Simulation summary

When a neutral As interstitial in Sr2Pd3AsP2 (Immm) (32-atom cell, from the pure elements) is calculated with BEEF-vdW (remark: doubtful: it includes the strain energy of another functional's geometry), the formation energy is 2.39 eV.
When tetragonal NaAlI4(100) (I-4) (10.7 Å thick film) is calculated with GGA-PBEsol, the electron affinity is 2.67 eV.
We ran HSE06+D3(BJ) on Si substituting for In (next to 1 In and 3 Se) in In2GaSe3 (C2/m) (1 in 12) (remark: doubtful: it includes the strain energy of another functional's geometry) and found that its substitution energy is 1.87 eV.
When orthorhombic LaTaO4(110) (3.8 Å thick film) is calculated with HSE, the ionization energy is 6.87 eV.
We ran r²SCAN+SOC on Y substituting for La in La2Au2Ga (P4/mbm) (1 in 12) and found that its density of states within about 0.4 eV of the Fermi level is 0.644 states/eV per atom.
When trigonal Ni7Cu2 (P-31m) is calculated with r²SCAN (remark: doubtful), the volume is 10.7 Å³ per atom.
We ran GGA-PBEsol on an arsenic-for-selenium substitution (next to 1 Be) in monoclinic MgBeSe2 (Cm) (site fraction 1/24) and found that its calculated widest gap near the Fermi level is 1.744 eV and its calculated gap between filled and empty levels is 0.140 eV.
We ran GGA-PBEsol on a neutral Se interstitial in Mg2Cd2SeTe3 (R3m) (32-atom cell) and found that its calculated widest gap near the Fermi level is 0.698 eV and its calculated gap between filled and empty levels is 0.698 eV.
We ran rMS-RPBEl on a copper-for-cobalt substitution in cubic TiIrCo4 (F-43m) (site fraction 1/16) (remark: doubtful: it includes the strain energy of another functional's geometry) and found that its substitution energy is 0.44 eV.
We ran GGA-PBEsol on neutral platinum on the copper site (site 2 of 3) in rhombohedral Pt3Cu5 (R-3m) (32-site supercell, μ_Cu at the Cu-rich limit) and found that its formation energy is 0.01 eV.
When a gallium-for-germanium substitution in rhombohedral Zn2GeO4 (site fraction 1/6) is calculated with LDA (remark: doubtful: it includes the strain energy of another functional's geometry), the substitution energy is 1.92 eV.
We ran PBEsol+DMFT on a chromium-for-copper substitution in cubic Cu3N (Pm-3m) (doped with 8.33% chromium) and found that its largest lasting moment of a d shell in the paramagnet is 4.506 μB and its largest instantaneous moment of a d shell is 4.564 μB.
When monoclinic Pb2HgO2Cl2(010) (C2/m) (3.9 Å thick film) is calculated with sX-LDA, the electron affinity is 3.12 eV.
When monoclinic Ge2Bi2Se5 (Cm) is calculated with PET-OMAD-S (machine-learned potential) (remark: without LO-TO splitting), the highest zone-center phonon is 182 cm⁻¹.
We ran GGA-PBEsol on the (11-20) surface of TiCuAl (P-6m2) (4.2 Å film) and found that its density of states within about 0.2 eV of the Fermi level is 1.262 states/eV per atom.
We ran HISS on rhombohedral Ni3AuBi8(0001) (R-3) (11.2 Å thick film) (remark: doubtful: the cells may differ in a second way, such as a distortion that only some of them made, so their differences needn't come from the stated change) and found that its work function is 4.27 eV.
We ran PET-OMAD-S (machine-learned potential) on a neutral yttrium vacancy (3-fold site) in rhombohedral Y8BTe4S3 (R-3m) (relative to the pure elements, supercell of 32 atoms) and found that its formation energy is 1.93 eV.
When Zr substituting for Ti in TiRuAl2 (F-43m) (1 in 16) is calculated with GGA-PBEsol, the substitution energy is 0.31 eV.
When Nb2NiGe2 (C2/m) is calculated with GGA-PBEsol, the volume is 14.9 Å³ per atom.
When tetragonal Ag2TeI4(101) (I4/m) (11.0 Å thick film) is calculated with optB88-vdW, the calculated band gap is 1.57 eV.
When tetragonal In3Ga2Te5 (I4/mmm) is calculated with HSE, the calculated band gap is 0.00 eV.
When orthorhombic Zr2ZnAl (Amm2) is calculated with MACE-MPA-0 (machine-learned potential), the bulk modulus is 98 GPa.
We ran HSE on tetragonal Pd4Au5(100) (I4/mmm) (12.8 Å thick film) (remark: doubtful: it includes the strain energy of another functional's geometry) and found that its surface energy is 1.39 J/m².
When a neutral helium interstitial in orthorhombic Ag3SeF2 (Immm) (relative to the pure elements, supercell of 30 atoms) is calculated with GGA-PBEsol, the formation energy is 0.89 eV.
When Hf substituting for Ti in Ti2RuAu (P4/mmm) (1 in 16) is calculated with r²SCAN, the lattice constant a is 3.065 Å, the lattice constant c is 6.772 Å, the mean distance from the doped site to its 13 nearest neighbours is 2.931 Å and the change in volume per atom is 1.071 %.
We ran vdW-DF3-opt1 on trigonal Cu4Al(10-10) (P-3m1) (9.1 Å thick film) and found that its work function is 4.61 eV.
We ran optPBE-vdW on a neutral sulfur vacancy (next to 1 Ta and 2 W) in a sheet of Ta2W2MoS10 (relative to the pure elements, supercell of 30 atoms) (remark: doubtful: it includes the strain energy of another functional's geometry) and found that its formation energy is 3.10 eV.
We ran PBEsol+DMFT on monoclinic TaRh(001) (P2/m) (4.5 Å thick film) and found that its largest lasting moment of a d shell in the paramagnet is 0.049 μB, its largest instantaneous moment of a d shell is 1.260 μB and its mass enhancement of the quasiparticles is 1.037.
When rhombohedral Ba2CaAu(11-20) (R3m) (6.7 Å thick film) is calculated with HSE (remark: doubtful: it includes the strain energy of another functional's geometry), the surface energy is 0.40 J/m².
We ran GGA-PBEsol on Br substituting for I in Sr2OI2 (Ibam) (1 in 12) and found that its substitution energy is -0.45 eV.
We ran GGA-PBEsol on monoclinic NaLiMgZrSe4 (P2/m) and found that its bulk modulus is 45 GPa.
We ran HSE on Zn substituting for Ru (site 2 of 2) in 9R-BaRuO3 (R-3m) (1 in 6) and found that its density of states within about 0.4 eV of the Fermi level is 0.381 states/eV per atom.